First-principles data

We ran harmonic transition-state theory on RPBE//rev-vdW-DF2 on the reaction HI* → H* + I* on Mo(111) and found that its log10 of the forward rate constant in s⁻¹ at 200 °C is 11.7, its log10 of the forward rate constant in s⁻¹ at 300 °C is 12.0, its log10 of the forward rate constant in s⁻¹ at 400 °C is 12.1, its log10 of the reverse reaction rate per site in s⁻¹ at unit coverages and 300 °C is -9.2 and its log₁₀ of the surface reaction probability per collision from the gas phase at 300 °C is -1.6. We ran ωB97M-V//r2SCAN+rVV10 on Hf(OMe)4 adsorbed on amorphous Si3N4 with 4.3 NH2 and 4.3 NH per nm² (0.86 intact molecules per nm²) (remark: not checked against measurements; one small patch, and a learned potential made the glass; counts from the monomer, though the vapour can be largely dimers; the surface is metastable, as it has a lower form) and found that its E_ads (negative for stable adsorption) is -2.33 eV. We ran rev-vdW-DF2//r2SCAN+rVV10 on MoCl5 adsorbed on a full inhibitor layer of pivalic acid (bound by tBuCOOH + OH* → C5H9O2* + H2O; 3.6 per nm²) on amorphous Al2O3 with 7.2×10¹⁴ OH/cm² (1.11 nm² of surface per supercell) (remark: not checked against measurements; one patch of a glass that a learned potential made; the slab has a lower form) and found that its molecular E_ads, negative for exothermic adsorption is -0.36 eV. When an O atom (bonded to 2 In and 1 Ga; 3.92 Å from the defect) at an O vacancy holding one H (charge +1; as H on metal; the missing O was bonded to 2 In and 2 Ga; nearest metals Ga at 1.8 Å, Ga at 2.2 Å, In at 2.3 Å, In at 2.7 Å and Ga at 3.5 Å) in amorphous In-Ga mixed oxide with a molar In-to-Ga ratio of 1:2 is calculated with LAK on r2SCAN geometries (remark: such values missed their lab check; a learned potential made the glass; includes a lasting rearrangement of the glass), the C_Q (e²qQ/h) of ¹⁷O is 5.54 MHz. When the gas-phase ion-pair formation e⁻ + SiHMeCl2 → SiMeCl2⁺ + H⁻ + e⁻ is calculated with PBE0-D3(BJ)//ωB97X-D3(BJ) (remark: not checked against measurements), the thermodynamic energy threshold E_thr at 0 K is 10.45 eV. When the gas-phase dissociative electron attachment e⁻ + Zn(SMe)2 → Zn(SMe) + SMe⁻ is calculated with CCSD(T)//ωB97X-D3(BJ) (remark: not checked against measurements), the thermodynamic energy threshold E_thr at 0 K is 1.58 eV. When thermal AB-cycle ALD of WSi2 (A = W(C6H6)2, B = SiH2Cl2) on Si-terminated tetragonal WSi2(112) (doses: 10 Pa for 2 s then 100 Pa for 10 s, with 5 s purges) is calculated with a mean-field microkinetic model on r2SCAN+rVV10//rev-vdW-DF2 (worse than guessing on published processes) (remark: this model missed its lab check; the model has no sink for the precursor's carbon, so any that stays limits growth; some by-products' volatility is assumed; saturation is unsure, as dense layers rebuild the surface; no growth of WSi2, with solid SiC favoured; that may be false, as this functional puts deposition too far uphill; the lack of growth may be false, as a ligand can't leave in the model), the net growth per cycle (GPC) of Si at 100 °C is 0.00 atoms/nm², the net growth per cycle (GPC) of W at 100 °C is 0.00 atoms/nm², the net growth per cycle (GPC) of Si at 200 °C is 0.00 atoms/nm² and the net growth per cycle (GPC) of W at 200 °C is 0.00 atoms/nm². When the insertion reaction MoO2Br2 + SiCl2 → MoO2(SiBrCl2)Br in the gas phase is calculated with ωB97X-D3(BJ) (remark: a species has a lower, rearranged form), the S(products) − S(reactants) at 298 K and 1 bar is -160.0 J/(mol K) and the ΔZPE of reaction is 4.8 kJ/mol. We ran transition-state theory on r2SCAN+rVV10 on HCOOH adsorbed on amorphous HfO2 with 6.7×10¹⁴ OH/cm² (1.19 nm² of surface per supercell) (remark: not checked against measurements; one patch of a glass that a learned potential made) and found that its activation energy of non-dissociative desorption at 250 °C (Arrhenius) is 1.19 eV, its log10 of the prefactor of molecular desorption in s⁻¹ at 250 °C is 17.3, its log10(k_des/s⁻¹) for molecular desorption at 150 °C is 3.1, its log10(k_des/s⁻¹) for molecular desorption at 250 °C is 5.8, its log10(k_des/s⁻¹) for molecular desorption at 350 °C is 7.6 and its log10(k_des/s⁻¹) for molecular desorption at 450 °C is 8.9. We ran a collision-limit estimate on ωB97M(2)//PBE0-D3(BJ) on the gas-phase reaction GeMe3(dmp) → GeMe3 + dmp (dmp: 3-dimethylaminopropyl) (remark: not checked against measurements) and found that its log10 k∞ (s⁻¹), upper bound, 200 °C is -16.2, its log10 k∞ (s⁻¹), upper bound, 300 °C is -9.7 and its log10 k∞ (s⁻¹), upper bound, 400 °C is -5.2. We ran harmonic transition-state theory on optB88-vdW//rev-vdW-DF2 on the elementary step O2* → 2O* on Ir(111) with an O precoverage of 9.7 × 10¹⁴ atoms/cm² (slab area 1.03 × 10⁻¹⁴ cm² per cell) (remark: the same calculation in rev-vdW-DF2 missed its lab check on clean surfaces' barriers; the barrier may be too high, as the path starts above the reactants' lowest state; the layer rearranges into a higher form than its reference, and a lower one may exist; the search may have missed a lower arrangement of the layer; any barrier to entering the layer is left out) and found that its common logarithm of the reaction probability per surface collision from the gas phase at 300 °C, layer blocking not included is -3.1. When O bound to the Si vacancy in rhodium silicide (space group Pnma) (O coordinated by 2 Si and 1 Rh) is calculated with RPBE on rescaled r2SCAN geometries (remark: not checked against measurements), the binding energy of interstitial oxygen to the vacancy excluding ZPE (positive for attraction) is 1.67 eV and the energy released when the vacancy captures an interstitial O atom (positive if exothermic, with r²SCAN zero-point correction) is 1.69 eV.